formula	space group	functional	result
CaLaAgGe	F-43m	r2SCAN	unscreened plasma energy of the conduction electrons 3.06 eV; first (lowest) plasmon energy 8.69 eV; solar absorptance of an opaque sample 47 %; daylight transmission at 10 nm thickness 21 %; average interband ε₂ between 800 and 2500 nm 18
BaLaNi2P2	P-3m1	r2SCAN	unscreened plasma energy of the conduction electrons 3.50 eV; smallest principal value of unscreened ħω_p 1.29 eV; first (lowest) plasmon energy 12.13 eV; solar absorptance of an opaque sample 53 %; daylight transmission at 10 nm thickness 45 %; hyperbolic bandwidth 0.00 eV
Ti2Ga3	P4/m	r2SCAN	unscreened plasma energy of the conduction electrons 3.61 eV; smallest principal value of unscreened ħω_p 2.92 eV; first (lowest) plasmon energy 16.14 eV; solar absorptance of an opaque sample 46 %; daylight transmission at 10 nm thickness 23 %; hyperbolic bandwidth 0.00 eV
BaLaAu2Sb2	P63/mmc	r²SCAN+rVV10	unscreened plasma energy of the conduction electrons 1.92 eV; smallest principal value of unscreened ħω_p 1.41 eV; first (lowest) plasmon energy 11.70 eV; solar absorptance of an opaque sample 58 %; daylight transmission at 10 nm thickness 32 %; hyperbolic bandwidth 0.00 eV
La4CuAl	P21/m	r2SCAN	unscreened plasma energy of the conduction electrons 2.31 eV; smallest principal value of unscreened ħω_p 2.20 eV; first (lowest) plasmon energy 11.33 eV; −Re(ε)/Im(ε) at a wavelength of 633 nm 0.45; solar absorptance of an opaque sample 35 %; daylight transmission at 10 nm thickness 21 %
Pt5Cu7	C222	r2SCAN	unscreened plasma energy of the conduction electrons 4.60 eV; smallest principal value of unscreened ħω_p 3.66 eV; −Re(ε)/Im(ε) at a wavelength of 633 nm 0.64; solar absorptance of an opaque sample 30 %; daylight transmission at 10 nm thickness 22 %; hyperbolic bandwidth 0.00 eV
Pd3Ag2Ga	Cmmm	r2SCAN	unscreened plasma energy of the conduction electrons 5.57 eV; smallest principal value of unscreened ħω_p 4.82 eV; −Re(ε)/Im(ε) at a wavelength of 633 nm 0.54; solar absorptance of an opaque sample 34 %; daylight transmission at 10 nm thickness 31 %; hyperbolic bandwidth 0.00 eV
CoCu3Ga6	P3m1	r2SCAN	unscreened plasma energy of the conduction electrons 5.17 eV; smallest principal value of unscreened ħω_p 2.99 eV; first (lowest) plasmon energy 14.80 eV; −Re(ε)/Im(ε) at a wavelength of 633 nm 0.11; solar absorptance of an opaque sample 38 %; daylight transmission at 10 nm thickness 19 %
La5RhTe4	I4/mmm	r²SCAN+rVV10	unscreened plasma energy of the conduction electrons 2.81 eV; smallest principal value of unscreened ħω_p 1.22 eV; first (lowest) plasmon energy 11.42 eV; solar absorptance of an opaque sample 63 %; daylight transmission at 10 nm thickness 64 %; hyperbolic bandwidth 0.00 eV
Cu8AuSe6	R-3	r2SCAN	unscreened plasma energy of the conduction electrons 2.40 eV; smallest principal value of unscreened ħω_p 1.60 eV; first (lowest) plasmon energy 16.73 eV; solar absorptance of an opaque sample 63 %; daylight transmission at 10 nm thickness 45 %; hyperbolic bandwidth 0.00 eV
ordered Ba0.5Ca0.5PtSn2	Amm2	r2SCAN	unscreened plasma energy of the conduction electrons 4.24 eV; smallest principal value of unscreened ħω_p 3.83 eV; first (lowest) plasmon energy 12.37 eV; solar absorptance of an opaque sample 47 %; daylight transmission at 10 nm thickness 30 %; hyperbolic bandwidth 0.00 eV
Ba4InI2Br	P2/m	r²SCAN+rVV10	unscreened plasma energy of the conduction electrons 1.87 eV; smallest principal value of unscreened ħω_p 1.76 eV; first (lowest) plasmon energy 10.06 eV; solar absorptance of an opaque sample 66 %; daylight transmission at 10 nm thickness 64 %; hyperbolic bandwidth 0.00 eV